First-principles data

## Mo2Zn in P-3m1
r²SCAN+D3(BJ) results
formation energy per atom: 0.06 eV atom⁻¹

## NiSn in P63/mmc
HSE06 results
remark: doubtful: it includes the strain energy of another functional's geometry
formation energy per atom: -0.27 eV atom⁻¹
experimental value: NiSn (phase not stated): formation enthalpy = -0.325 eV/atom (298 K)

## AlOTi3 in Cmcm
HSE06 results
remark: doubtful: it includes the strain energy of another functional's geometry
formation energy per atom: -1.33 eV atom⁻¹

## FeNi3Pt4 in I4/mmm
PET-OMat-S (machine-learned potential) results
formation energy per atom: -0.16 eV atom⁻¹

## AlAs5B2Ga2 in R3m
r2SCAN results
formation energy per atom: -0.15 eV atom⁻¹

## Ge2N4Zr in Cc
LDA results
remark: doubtful: it includes the strain energy of another functional's geometry
formation energy per atom: -0.76 eV atom⁻¹

## stillwellite-type BO5PSr
r2SCAN results
formation energy per atom: -2.95 eV atom⁻¹

## Ba3HgP4Zn in Cm
r2SCAN results
formation energy per atom: -0.93 eV atom⁻¹